First-principles data

Sc2AlSi3 (#38) by PBEsol → net magnetization 0.00 Bohr magnetons per atom
CaBeO2 (#122) by r2SCAN → net magnetization 0.00 Bohr magnetons per atom
Sr2As (#166) by r2SCAN → net magnetization 0.00 Bohr magnetons per atom
double perovskite Cs2NaYI6 (#225) by r2SCAN → net magnetization 0.00 Bohr magnetons per atom
KNaMg2H6 (#225) by r2SCAN+rVV10 → net magnetization 0.00 Bohr magnetons per atom
orthorhombic LaScO3 (#62) by r2SCAN → net magnetization 0.00 Bohr magnetons per atom
Tl3PO4 (#173) by HSE06 → net magnetization 0.00 Bohr magnetons per atom
NaAlSe2 (#122) by PBEsol → net magnetization 0.00 Bohr magnetons per atom